Calculated properties

Calculations on a Si atom (bonded to 3 N at 1.71 to 1.75 Å; 1.8 Å from the defect's centre; 1.6 Å into the amorphous Si3N4 from the interface at the metal face (0001) of Al0.25Ga0.75N) at an N vacancy (charge +1; 1.2 Å into the amorphous Si3N4 from the interface at the metal face (0001) of Al0.25Ga0.75N) in a stack of Si3N4 on the polar faces of Al0.25Ga0.75N with DFT-HSE06 (remark: one small model of the interface) yield a ground-state IAO charge of Si of 1.24 e.
With DFT-HSE06, we obtain for a Si atom (bonded to 1 F at 1.59 Å, 1 O at 1.63 Å and 2 Si at 2.32 to 2.33 Å; bonded to the added F; 0.6 Å into the Si from the Si/SiO2 interface at the channel's lower face) at a Si dangling bond (backed by two Si and one O) with added F (charge 0; at the Si/SiO2 interface at the channel's lower face) in a stack of HfO2/SiO2 on Si(001) (model 2) (remark: one small model of the interface) a ground-state IAO charge of Si of 1.16 e.
With DFT-HSE06, we obtain for a Si atom (bonded to 4 O at 1.61 to 1.66 Å; 3.8 Å from the defect's centre; 0.8 Å into the amorphous SiO2 from the interface) at interstitial O (charge 0; 1.8 Å into the amorphous HfO2 from the interface) in a stack of a-HfO2 on a-SiO2 (remark: one small model of the interface; includes a wider rearrangement of the stack; atoms move off their sites) a ground-state IAO charge of Si of 1.81 e.
With DFT-HSE06, we obtain for a Si atom (bonded to 3 Si at 2.33 to 2.36 Å; 2.2 Å from the defect's centre; 2.9 Å into the Si from the interface) at a Si vacancy (charge -1; spin moment 1 μB; 2.9 Å into the Si from the interface) in a stack of SiO2-covered Si(110) (remark: one small model of the interface) a ground-state IAO charge of Si of -0.22 e.
With DFT-HSE06, we obtain for a Si atom (bonded to 1 O at 1.87 Å and 3 Si at 2.34 to 2.38 Å; 2.5 Å from the defect's centre; 0.8 Å into the Si0.75Ge0.25 from the interface) at interstitial H (charge +1; 1.2 Å into the amorphous SiO2 from the interface) in a stack of Si0.75Ge0.25(110)/SiO2 heterostructure with the Si0.75Ge0.25 epitaxially strained to Si (remark: one small model of the interface) a ground-state IAO charge of Si of 0.35 e.